crystal  case  method  remark  nuclear quadrupole coupling constant C_Q of ¹⁷O [MHz]  asymmetry ηQ of the quadrupole coupling tensor
amorphous InGaZnO4  O atom (neighbours Zn at 2.02 Å (which has 4 O), In at 2.11 Å (5 O), In at 2.12 Å (5 O), In at 2.27 Å (5 O); 2.54 Å from the defect) at an O vacancy (charge +2; the missing O was bonded to 3 In; nearest metals In at 2.1 Å, In at 2.2 Å, In at 2.2 Å, Zn at 3.0 Å and In at 3.2 Å)  r²SCAN  such values missed their lab check; a learned potential made the glass  2.67  0.66